{"compound": "BaAg2PdF6", "space_group": "C2/m, No. 12", "system": "F interstitial (F_i)", "method": "r2SCAN with HSE06 band edges", "remark": "further charges may be stable", "unpaired electron count at charge 0": 1, "unpaired electron count at charge -1": 0.00}